Simulation summary

| crystal | case | theory | remark | result |
|---|---|---|---|---|
| Zn(OH) + Cl⁻ channel of DEA to gaseous ZnCl(OH) | - | r²SCAN-D4//ωB97X-D3(BJ) | not checked against measurements | thermochemical reaction threshold ΔE(0 K) 0.88 eV |
| Zn solute at the (10-13)[1-210] symmetrical tilt grain boundary in hcp Ru | one solute atom per 0.67 nm² | r²SCAN | this method missed its lab check | solute binding energy at the most stable site relative to a substitutional site in bulk Ru, negative if bound -0.65 eV |
| Al_Hf in an MIM capacitor (monoclinic HfO2(010) dielectric, W(110) electrodes, 5.6 extra O/nm²) | 3.0 Å from the electrode's outer plane at interface 1, in the monoclinic HfO2, at a site bonded to 6 O, 9.4×10¹³ per cm² | HSE06 | one site in one model | electrons donated by the defect to the electrode (Bader) -0.43; net Bader charge of the Al atom 2.59 e |
| regular Ga-O bond near the interface of Al2O3 on GaN(0001) | 0.1 Å into the amorphous Al2O3 from interface 1, the Ga face, (0001), of GaN against Al2O3, total charge 0, reaction: Ga-O + H2 → Ga-H + H-O | r²SCAN | one path at one site in one model; not checked against measurements | E_a (forward) 0.87 eV; backward barrier 0.24 eV; ΔE = E_final − E_initial 0.63 eV |